[r2SCAN+SOC] ZrTiBr6 (P-1, triclinic): MCA constant = 0.055 MJ/m³, MCA energy = 0.084 meV per magnetic atom
[r2SCAN+SOC] MnGaB (Cmmm, orthorhombic): MCA constant = 0.37 MJ/m³, MCA energy = 0.082 meV per magnetic atom
[r2SCAN+SOC] LaCoZn2Ga (P4/mmm): MCA constant = -0.050 MJ/m³, MCA energy = -0.030 meV per magnetic atom
[r2SCAN+SOC] V5MnRu4 (P4/mmm, tetragonal): MCA constant = -0.11 MJ/m³
[r2SCAN+SOC] MnSc3Se6 (R-3, rhombohedral): MCA constant = 0.042 MJ/m³, MCA energy = 0.063 meV per magnetic atom
[r2SCAN+SOC] ZnMn(SeO4)2 (I-4m2): MCA constant = 0.012 MJ/m³
[r2SCAN+SOC] Fe6CoGe (R-3m, rhombohedral): MCA constant = 0.87 MJ/m³, MCA energy = 0.073 meV per magnetic atom, anisotropy field = 1.0 T, hardness parameter κ = 0.48, theoretical maximum energy product = 944 kJ/m³
[r2SCAN+SOC] GdLu3S6 (P2_1/m, monoclinic): MCA constant = 0.079 MJ/m³, MCA energy = 0.11 meV per magnetic atom
[r2SCAN+SOC] NbNiGe2 (P4/nmm, tetragonal): MCA constant = 0.22 MJ/m³, MCA energy = 0.083 meV per magnetic atom
[r2SCAN+SOC] CaCoGa2 (Cmcm, orthorhombic): MCA constant = 0.36 MJ/m³, MCA energy = 0.16 meV per magnetic atom
[r2SCAN+SOC] VNi5Ga4 (P4/mmm): MCA constant = -0.11 MJ/m³, MCA energy = -0.084 meV per magnetic atom
[r2SCAN+SOC] Cr2RhPt9 (P4/mmm, tetragonal): MCA constant = -1.48 MJ/m³, MCA energy = -0.83 meV per magnetic atom
[r2SCAN+SOC] Cr3Rh3Ir2 (Immm, orthorhombic): MCA constant = 11.5 MJ/m³, MCA energy = 2.6 meV per magnetic atom, anisotropy field = 140 T, hardness parameter κ = 18.78, theoretical maximum energy product = 8 kJ/m³
[r2SCAN+SOC] Zr6FeSe2 (P-62m, hexagonal): MCA constant = 0.30 MJ/m³, MCA energy = 0.33 meV per magnetic atom
[r2SCAN+SOC] VNiIrGa (I-4m2, tetragonal): MCA constant = 0.54 MJ/m³, MCA energy = 0.087 meV per magnetic atom, anisotropy field = 6.1 T, hardness parameter κ = 3.72, theoretical maximum energy product = 10 kJ/m³
[r2SCAN+SOC] V4MoRu3 (Pmmm): MCA constant = 0.0066 MJ/m³, MCA energy = 0.0011 meV per magnetic atom
[r2SCAN+SOC] NbMn4Pt15 (P4/mmm, tetragonal): MCA constant = -0.32 MJ/m³, MCA energy = -0.15 meV per magnetic atom
[r2SCAN+SOC] TaV3Ru4 (R-3m, rhombohedral): MCA constant = -0.11 MJ/m³, MCA energy = -0.026 meV per magnetic atom
[r2SCAN+SOC] WCo3 (P-6m2, hexagonal): MCA constant = -8.50 MJ/m³, MCA energy = -0.87 meV per magnetic atom
[r2SCAN+SOC] Ta4MnCo (I422): MCA constant = -20.3 MJ/m³, MCA energy = -6.0 meV per magnetic atom
[r2SCAN+SOC] FeBAs2O6 (C2/c): MCA constant = 0.065 MJ/m³, MCA energy = 0.052 meV per magnetic atom
[r2SCAN+SOC] Fe9ZnGe2 (I4/mmm, tetragonal): MCA constant = 1.76 MJ/m³, MCA energy = 0.18 meV per magnetic atom, anisotropy field = 2.4 T, hardness parameter κ = 0.81, theoretical maximum energy product = 675 kJ/m³
[r2SCAN+SOC] Ti4Mn3Rh (Pmmm, orthorhombic): MCA constant = 0.15 MJ/m³, MCA energy = 0.034 meV per magnetic atom
[r2SCAN+SOC] Ni2CuAu (I-4m2, tetragonal): MCA constant = 1.10 MJ/m³, MCA energy = 0.17 meV per magnetic atom, anisotropy field = 9.1 T, hardness parameter κ = 3.87, theoretical maximum energy product = 18 kJ/m³
[r2SCAN+SOC] Hf4Co3Ir (R-3m, rhombohedral): MCA constant = 0.19 MJ/m³, MCA energy = 0.051 meV per magnetic atom, anisotropy field = 1.4 T, hardness parameter κ = 1.46
[r2SCAN+SOC] TaFeSi (P-62m, hexagonal): MCA constant = 0.74 MJ/m³, MCA energy = 0.19 meV per magnetic atom
[r2SCAN+SOC] Zr3CoRu2 (P4/mmm, tetragonal): MCA constant = 0.0079 MJ/m³, MCA energy = 0.0050 meV per magnetic atom
[r2SCAN+SOC] Fe5GaAl2 (I4/mmm, tetragonal): MCA constant = -0.31 MJ/m³, MCA energy = -0.039 meV per magnetic atom
[r2SCAN+SOC] Mn5Co6Ru (Cmmm, orthorhombic): MCA constant = 0.086 MJ/m³, MCA energy = 0.0069 meV per magnetic atom, theoretical maximum energy product = 162 kJ/m³
[r2SCAN+SOC] Gd2VO4(PO4) (I-4m2, tetragonal): MCA constant = 0.21 MJ/m³, MCA energy = 0.10 meV per magnetic atom
[r2SCAN+SOC] Sc5Co2RhIn2 (P4/mbm, tetragonal): MCA constant = -0.16 MJ/m³, MCA energy = -0.092 meV per magnetic atom
[r2SCAN+SOC] RbFeTeO6 (P312, trigonal): MCA constant = 0.013 MJ/m³, MCA energy = 0.011 meV per magnetic atom